Simulation summary

Ti_Al in the Mo(110)/a-Al2O3/Mo(110) stack with 6.2 excess O per nm², 2.3 Å from the outermost electrode plane at interface 1, site bonded to 5 O, 8.9×10¹³ cm⁻² | GGA-PBEsol (remark: one site in one model; includes another atom's leaving its site; includes a wider rearrangement of the stack; not checked against measurements) | formation energy at the electrode's Fermi level (against hcp Ti and fcc Al): -0.35 eV
Si0.5Ge0.5(100)-(2×1), with one H on each dimer atom, etch step (*Ge)2(*SiH)GeH + CF3(g) → (*Ge)2(*SiH)Ge• + CHF3(g) (CF3• taking H), 1.22 nm² surface cell | RPBE//r²SCAN+rVV10 (remark: not checked against measurements; one random arrangement of the alloy) | E_ads of the reactant prior to reaction (more negative = stronger binding): 0.18 eV | reaction energy ΔE = E(separated products) − E(separated reactants): -1.55 eV | ΔE from separated reactants to adsorbed products, prior to desorption: -1.42 eV | reaction energy of the product desorption step: -0.13 eV
TiSi2 in Fddd, N migration by the interstitial mechanism, with a the shortest axis and c the longest, in the fastest direction, along [010], under 1 bar of N2, as if the solution stayed dilute and no compound formed | RPBE + harmonic transition-state theory on rescaled r²SCAN geometries and vibrations (remark: not checked against measurements) | log₁₀[Φ/(atoms m⁻¹ s⁻¹)] at 100 °C: -7.5 | log₁₀[Φ/(atoms m⁻¹ s⁻¹)] at 400 °C: 3.8 | log₁₀[Φ/(atoms m⁻¹ s⁻¹)] at 800 °C: 9.1
interstitial H in amorphous Ga-Zn oxide (Ga:Zn = 2:1), 168-atom sample no. 6, Fermi level at the conduction band minimum, against ½H2 | HSE06 (relaxed in HSE06) (remark: a learned potential made the glass; not checked against measurements) | lowest defect formation energy over all sites, charge state +1: -0.22 eV | E_form at the most stable site (q = -1, hydride only for q = -1): 0.43 eV
hafnon (hafnium orthosilicate), H in an interstitial position adjacent to N incorporated on the O sublattice, charge +2, C1 symmetry, local vibrational mode: the 4th highest of 4, in a phonon gap | r²SCAN (remark: its lab check passed, but had no case like this) | deuterium isotopic shift Δν in the harmonic approximation (D substituted for the defect H): -14.6 cm-1 | harmonic H/D frequency ratio with the defect's H replaced by D: 1.020 | change in harmonic vibrational frequency on ¹⁵N labelling of the ¹⁴N atom of the defect: -9.9 cm-1 | harmonic wavenumber shift Δν for ¹⁸O-for-¹⁶O substitution at one oxygen atom 1.51 Å from the defect's nitrogen: -14.9 cm-1
rutile TiO2 supercell (8 formula units) containing 1 oxygen vacancy and 2 Gd substituting for Ti, lowest-energy configuration found, relaxed to zero stress, space group C2, parent rutile axes with a ≤ b | PBEsol on r²SCAN+rVV10 geometries (remark: this method missed its lab check) | electronic dielectric constant along a: 5.33 | ε∞ along b: 5.33 | ε^∞_cc: 5.91
amorphous InGaZnO4 (cooled at 3 K/ps), O atom (bonded to 1 In, 1 Ga and 2 Zn; 2.74 Å from the defect) at interstitial H (charge -1; as H on metal; nearest metals Ga at 1.6 Å, In at 2.1 Å, Zn at 2.6 Å, Zn at 3.2 Å and Zn at 3.3 Å) | r²SCAN (remark: such values missed their lab check; a learned potential made the glass; usually not the lowest form at this charge; includes a lasting rearrangement of the glass) | ¹⁷O QCC (C_Q): -2.02 MHz | electric field gradient asymmetry parameter: 0.48
gaseous TeMe(vinyl), name: methyl(vinyl)tellurium | r²SCAN-D4//ωB97X-D3(BJ) (remark: not checked against measurements) | vertical ionization energy: 7.63 eV | IE_ad: 7.57 eV
amorphous In-Ga-Zn-O (In:Ga:Zn = 2:1:3), Zn atom (bonded to 5 O; to 4 O without the defect; 3.57 Å from the defect) at an O vacancy (charge +2; the missing O was bonded to 2 In, 1 Ga and 1 Zn; nearest metals In at 2.2 Å, Ga at 2.3 Å, In at 2.3 Å, Zn at 2.9 Å and Zn at 3.4 Å) | r²SCAN (remark: not checked against measurements; a learned potential made the glass; includes a lasting rearrangement of the glass; without the cell's charged background, about 0.2 eV higher per unit of positive charge; with the core hole its sign may differ) | initial-state ΔBE(Zn 1s) vs. the Zn mean in the defect-free film: 0.15 eV | initial-state ΔBE(Zn 1s) vs. the same atom without the defect: -0.08 eV
fluorinated β-Ga2O3(010), with 11.6 F per nm², ligand transfer F* + AlCl(CH3)2 → CH3* + AlFCl(CH3), which hands CH3 to a top Ga atom (originally bonded to 3 F and 2 O), 1.37 nm² cell | HSE06-D3(BJ)//r²SCAN+rVV10 (remark: r2SCAN+rVV10 missed its lab check on barriers; a higher saddle may lie on the way; the saddle covers only a later part of the step; the saddle may be that of another motion; the surface is metastable, as it has a lower form) | activation energy from the initial state: 0.03 eV | transition-state energy vs. reactants at infinite separation: -2.51 eV | effective barrier including desorption, defined as the largest rise from any state to a later state: 1.57 eV
amorphous HfO2 surface with an OH density of 6.7 nm⁻², reaction O-H* + HfI4 → O-HfI3* + HI at a full inhibitor layer of ethanol (bound by EtOH + OH* → C2H5O* + H2O; 5.9 per nm²), less one molecule per cell,, 1.19 nm² supercell | HSE06-D3(BJ)//r²SCAN+rVV10 (remark: not checked against measurements; a lower path may exist; an unconfirmed saddle; one patch of a glass that a learned potential made) | ETS − E(separated reactants): 0.19 eV | surface reaction barrier starting from the adsorbed state: 1.37 eV | shift of the transition-state energy by the inhibitor, inhibited less uninhibited surface, each at its best site: 2.80 eV
OH-terminated amorphous Al2O3 (7.2 OH nm⁻²), surface Al atom (bonded to 5 O, and to O of the adsorbate; 1.9 Å below the adsorbate-free surface's top heavy atom) beside intact adsorbed SiMe3(OEt), adsorbate coverage of 0.90 per nm² | PBEsol ΔSCF on r²SCAN+rVV10 geometries (remark: its lab check passed, but had no case like this; one small patch, and a learned potential made the glass; the surface is metastable, as it has a lower form; its calibration, in a metal, may not carry over) | aluminum 2p3/2 ionisation energy referred to the adsorbate-free surface's vacuum level after calibration against a single measured line: 79.66 eV
RuAl(110) (clean surface), O atom (in Cl2MoO2; bonded to Mo, and to Al of the surface) of reacted MoO2Cl2 (split into Cl2MoO (on Al and Ru) and O (on Al and Ru)), adsorbate coverage of 1.00 per nm² | PBEsol ΔSCF on r²SCAN+rVV10 geometries (remark: not checked against measurements; other products may be lower) | O 1s binding energy plus the adsorbate-free surface's work function minus the 1s binding energy of O bonded to Mo in gaseous MoO2Cl2: -3.28 eV
amorphous In-Ga-Zn-O (In:Ga:Zn = 4:1:1), In atom (with a share of the trapped electrons; neighbours O at 2.17, 2.24, 2.39 and 2.42 Å; nearest metal In at 3.04 Å; 3.83 Å from the defect) at interstitial H (charge -1; as a hydroxyl; nearest metals Ga at 2.4 Å, In at 2.6 Å, In at 2.7 Å, In at 2.8 Å and In at 3.2 Å) | r²SCAN ΔSCF (remark: not checked against measurements; a learned potential made the glass; metals trap two of the electrons, and in HSE06 such forms are almost never as stable as charge +1; includes a lasting rearrangement of the glass; without the cell's charged background, about 0.2 eV higher per unit of positive charge) | In 3d binding energy relative to the average for indium in the defect-free film: -0.22 eV
alpha-titanium, diffusion of the Cu_Ti-V_Ti complex, path: the lowest for long-range travel within one plane | GGA-PBEsol (remark: a rival form or path lies close; this method missed its lab check) | diffusion barrier at -1.5% volume change under isotropic (hydrostatic) strain: 0.875 eV | diffusion barrier at +1.5% volume change under isotropic (hydrostatic) strain: 0.823 eV | diffusion barrier at -2% equibiaxial strain in the (001) plane: 0.958 eV | diffusion barrier at +2% equibiaxial strain in the (001) plane: 0.714 eV | migration energy at -1% strain under uniaxial stress along [100], most favorable orientation: 0.831 eV | migration energy at +1% strain under uniaxial stress along [100], most favorable orientation: 0.836 eV
N-for-O substitution in amorphous In-Zn oxide with 1 In to every 1 Zn, O site originally coordinated by three Zn (1.92, 1.96, 2.04 Å) and one In (2.21 Å), EF at the CBM, referenced to ½N2 and ½O2 | HSE (remark: a learned potential made the glass; not checked against measurements, and a related check on crystals missed; one site in one model) | defect formation energy, q = -1: 4.31 eV
CH3C(O)2CHC(CH2)O* → CH3C(O)2CC(CH2)O* + H* on Rh(211) | harmonic transition-state theory on RPBE//rev-vdW-DF2 | log10 k_fwd (s⁻¹) at 200 °C: 6.5 | log10 k_fwd (s⁻¹) at 300 °C: 7.7 | log10 k_fwd (s⁻¹) at 400 °C: 8.6 | log10 of the reverse rate constant in s⁻¹ at 300 °C, per site at unit coverages: 6.1
elementary step SiF(ads) + H(ads) → HF(ads) + Si(ads) on Mo(111) | optB88-vdW//rev-vdW-DF2 (remark: not checked against measurements) | reaction energy with each species adsorbed separately: 1.09 eV
gaseous BF2I, name: difluoroiodoborane | binary-encounter-Bethe (BEB) theory on Hartree-Fock orbitals with an ωB97M-V threshold (remark: not checked against measurements) | total electron-impact ionization cross section Q_ion(12 eV): 0.458 Å² | total electron-impact ionization cross section Q_ion(15 eV): 1.51 Å² | total electron-impact ionization cross section Q_ion(20 eV): 3.02 Å² | total electron-impact ionization cross section Q_ion(30 eV): 5.37 Å² | total electron-impact ionization cross section Q_ion(50 eV): 7.31 Å² | total electron-impact ionization cross section Q_ion(70 eV): 7.75 Å²
gallium(III) arsenide, C in an interstitial position, charge +1, spin 1/2, about C2v symmetry, nucleus: Ga with 4 As at 2.44 to 2.45 Å, 7.33 Å from the atom with the most spin, mean of 4 alike | PBEsol on HSE06 geometries | local spin population from Voronoi analysis: 0.004 electrons
interstitial molecular O2 in amorphous gallium zinc oxide (Ga:Zn = 1:1), site beside a cavity, triplet O2 when q = 0, metal-bonded through only one O, O–Zn bond length 2.39 Å | DD-PBE0 (remark: a learned potential made the glass; not checked against measurements, and a related check on crystals missed; one site in one model) | (0/2−) thermodynamic transition level below the conduction band edge: 1.61 eV | (0/−) thermodynamic transition level below the conduction band edge: 1.47 eV | (−/2−) thermodynamic transition level below the conduction band edge: 1.75 eV
the reaction cyclo[C(CH2CH3)(SiI3)CHCHCHCH]* → (EtCp)* + SiI3* on Si-terminated IrSi(011) (axes b < a < c) | r²SCAN+rVV10//rev-vdW-DF2 (remark: not checked against measurements) | reaction energy with each species adsorbed separately: -1.53 eV
free-standing (100) slab of tetragonal (P42/nmc) ZrO2 with 8 cation layers, orientation referred to a 3.6 Å × 3.6 Å × 5.2 Å cell, in-plane strain εxx = εyy = +1.5%, uncovered faces | r²SCAN+rVV10 (remark: not checked against measurements) | E_bulk(parent crystal, same strain) − E_bulk(monoclinic P21/c, unstrained): 74.3 meV per cation
reaction Ru(dmbd)(CO)3* → Ru(CO)3* + dmbd* on Ru(0001) precovered with 0.6 dmbd per nm², 1.59 nm² cell, dmbd: 2,3-dimethylbutadiene | harmonic transition-state theory on RPBE//rev-vdW-DF2 (remark: a ligand is bound by another atom than usual; DFT didn't follow the whole path; may be too fast, as any rise to the separated fragments isn't counted) | log10 k_fwd (s⁻¹) at 200 °C: 0.7 | log10 k_fwd (s⁻¹) at 300 °C: 2.9 | log10 k_fwd (s⁻¹) at 400 °C: 4.4